Within r²SCAN+rVV10, As2Cl6O (#8) is found to have a magnetic moment of 0.00 μB per atom.
nickel(IV) oxide (#62) was studied in r2SCAN meta-GGA, where its magnetic moment equals 0.00 μB per atom.
Ca9Si3Sb2 (#62) was studied in r2SCAN meta-GGA, where its magnetic moment equals 0.00 μB per atom.
the mercury iridium fluoride HgIrF6 (#148) was studied in r2SCAN meta-GGA, where its magnetic moment equals 0.00 μB per atom.
Li3As (Fm-3m) was studied in DFT (PBE), where its magnetic moment equals 0.00 μB per atom.
Within r2SCAN meta-GGA, cubic titanous fluoride is found to have a magnetic moment of 0.25 μB per atom.
TlB2F7 (#144) was studied in r2SCAN meta-GGA, where its magnetic moment equals 0.00 μB per atom.
the barium magnesium phosphide BaMg2P2 (#164) was studied in HSE06 hybrid DFT, where its magnetic moment equals 0.00 μB per atom.